* In4SbAs3Ge4S4 (R3m, rhombohedral): PBEsol formation enthalpy -0.15 eV atom⁻¹